amorphous InGaZnO4 of low density (5.24 g/cm³), O atom (bonded to 2 In and 1 Zn; 3.01 Å from the defect) at interstitial H (charge -1; as H on metal; nearest metals Zn at 1.6 Å, Zn at 1.7 Å, In at 3.3 Å, Zn at 3.4 Å and Zn at 3.4 Å)
functional: r2SCAN
remark: such values missed their lab check; a learned potential made the glass; usually not the lowest form at this charge
quadrupole coupling C_Q of ¹⁷O: 4.78 MHz
field-gradient asymmetry η: 0.25

amorphous Ga-Zn oxide (Ga:Zn = 5:1), O atom (bonded to 3 Ga at 1.85 to 1.96 Å), defect-free, quenched sample 2
functional: r2SCAN
remark: such values missed their lab check; a learned potential made the glass
quadrupole coupling C_Q of ¹⁷O: 5.65 MHz
field-gradient asymmetry η: 0.31

amorphous mixed oxide of indium, gallium and zinc in the atomic proportions 2:2:1, O atom (bonded to 1 In, 2 Ga and 1 Zn at 1.88 to 2.30 Å), defect-free, quenched sample 6
functional: r2SCAN
remark: such values missed their lab check; a learned potential made the glass
quadrupole coupling C_Q of ¹⁷O: 4.63 MHz
field-gradient asymmetry η: 0.61

indium gallium oxide (amorphous, 2 In per 1 Ga), O atom (bonded to 3 In; 2.98 Å from the defect) at an O vacancy holding one H (charge -1; as H on metal; the missing O was bonded to 2 In and 1 Ga; nearest metals In at 1.8 Å, In at 2.2 Å, Ga at 2.9 Å, Ga at 3.2 Å and Ga at 3.2 Å)
functional: LAK on r2SCAN geometries
remark: such values missed their lab check; a learned potential made the glass; it may ionize in a larger cell; metals trap two of the electrons, and in HSE06 such forms are almost never as stable as charge +1
quadrupole coupling C_Q of ¹⁷O: 2.61 MHz

amorphous In-Zn oxide (In:Zn = 1:5), O atom (bonded to 1 In and 2 Zn at 1.93 to 2.08 Å), defect-free, quenched sample 1
functional: LAK on r2SCAN geometries
remark: such values missed their lab check; a learned potential made the glass; the sign means little, as η is near 1
quadrupole coupling C_Q of ¹⁷O: -4.44 MHz

amorphous mixed oxide of indium, gallium and zinc in the atomic proportions 4:2:3, O atom (bonded to 2 In and 1 Ga; 1.66 Å from the defect) at interstitial H (charge +1; as a hydroxyl; nearest metals Ga at 2.4 Å, In at 2.7 Å, Ga at 2.8 Å, In at 2.8 Å and In at 2.8 Å)
functional: HSE06 on r2SCAN geometries
remark: such values missed their lab check; a learned potential made the glass; the sign means little, as η is near 1
quadrupole coupling C_Q of ¹⁷O: 2.58 MHz